Computed values

Q: What does MACE-MPA-0 (machine-learned potential) give for Fe2PtNi9 [P4/mmm]?
A: The c44 is 128.0 GPa, the isotropic Poisson ratio (VRH) is 0.301, the polycrystalline longitudinal sound velocity is 5.840 km s⁻¹, the transverse elastic wave velocity in the polycrystal is 3.116 km s⁻¹ and the Debye characteristic temperature from elastic data is 458.7 K.

Q: What does MACE-MPA-0 (machine-learned potential) give for FePd [No. 187]?
A: The c44 is 48.23 GPa, the isotropic Poisson ratio (VRH) is 0.338, the polycrystalline longitudinal sound velocity is 5.081 km s⁻¹, the transverse elastic wave velocity in the polycrystal is 2.514 km s⁻¹ and the Debye characteristic temperature from elastic data is 347.7 K.